Calculated properties

## ordered Ga$_{0.5}$Al$_{0.5}$As$_{0.75}$Sb$_{0.25}$ in C2, -3% biaxial strain in the (001) plane, other dimensions held
DFT-r2SCAN results
computed E$_{g}$ (direct): 1.260 eV

## ScHgZnAl in F-43m, on the lattice of ScAgZnAl
DFT-PBEsol results
softest optical mode frequency at q = 0 (negative if unstable): 126.1 1/cm

## ZrFeRhGa in F$\bar{4}$3m, +1.5% biaxial strain in the (001) plane
HSEsol results
softest optical mode frequency at q = 0 (negative if unstable): 187.6 1/cm

## TiSe in P-6m2
DFT-PBEsol results
remark: without LO-TO splitting
top zone-centre optical mode: 293 1/cm

## La$_{2}$LuAlS$_{6}$ in R3
DFT-PBEsol results
directionally averaged hole effective mass (harmonic mean): 0.510 m_0
G$_{VRH}$: 23.81 GPa
Hill-averaged Young's modulus: 62.76 GPa
elastic constant C$_{11}$: 124.5 GPa
elastic constant C$_{12}$: 72.76 GPa

## MgZr$_{3}$Pt$_{2}$CuAl$_{2}$ in Amm2
DFT-PBEsol results
softest optical mode frequency at q = 0 (negative if unstable): 97.91 1/cm

## ordered Hg$_{0.25}$Zn$_{0.75}$Te in Cm
Stillinger-Weber (force field) results
bulk modulus B$_{0}$: 53 GPa

## ordered Mg$_{0.25}$Hg$_{0.75}$O in P$\bar{4}$m2
LMBJ results
computed energy gap: 0.22 eV

## Mg$_{2}$Nb$_{2}$S$_{7}$ in C2/m
WC results
E$_{form}$: -1.05 eV/atom

## LaWN$_{3}$ in Pmc2$_{1}$
DFT-HSE06 results
E$_{form}$: -1.02 eV/atom

## SrCuPb in I4$_{1}$md
PET-MAD-S 1.6 (machine-learned potential) results
remark: without LO-TO splitting
top zone-centre optical mode: 166 1/cm

## ZrAuGe$_{2}$ in P4/nmm
DFT-HSE06 results
softest optical mode frequency at q = 0 (negative if unstable): 20.51 1/cm

## GaBP$_{2}$ in Cm
DFT-r2SCAN results
E$_{form}$: -0.26 eV/atom

## CrTiSi$_{3}$C$_{5}$ in P3m1
optB88-vdW results
E$_{form}$: -0.04 eV/atom

## ordered In$_{1.5}$Al$_{0.5}$S$_{3}$ in Cm
HSE06+D3 results
remark: without LO-TO splitting
top zone-centre optical mode: 553 1/cm

## MgAg$_{2}$SnS$_{4}$ in P$\bar{4}$2m, -1% biaxial strain in the (001) plane
DFT-HSE06 results
computed E$_{g}$ (direct): 1.678 eV
elastic strain energy: 0.811 meV/atom
average in-plane stress (tensile positive): -0.547 GPa

## BaTiIrGa in F-43m
DFT-r2SCAN results
E$_{form}$: 0.09 eV/atom

## La$_{2}$Pd$_{2}$Si in Immm
DFT-r2SCAN results
volume per atom: 22.3 A^3/atom

## ordered In$_{0.25}$Ga$_{0.75}$P$_{0.5}$Sb$_{0.5}$ in Pm
HSEsol results
volume per atom: 24.9 A^3/atom

## double perovskite LiLa$_{2}$NbO$_{6}$, +1% biaxial strain in the (001) plane
HISS results
computed energy gap: 5.79 eV

## Ba$_{4}$N$_{2}$HI in R$\bar{3}$m
DFT-PBEsol results
directionally averaged hole effective mass (harmonic mean): 1.148 m_0
G$_{VRH}$: 19.20 GPa
Hill-averaged Young's modulus: 49.27 GPa
elastic constant C$_{11}$: 66.93 GPa
elastic constant C$_{12}$: 26.68 GPa

## Au$_{5}$In in P$\bar{6}$2m
DFT-PBEsol results
E$_{form}$: -0.10 eV/atom

## TiVRhGa in F$\bar{4}$3m
PBEsol+DMFT results
computed energy gap: 0.31 eV

## Ba2SrSO6 in Fm-3m, at 3 GPa
sX-LDA results
computed energy gap: 5.56 eV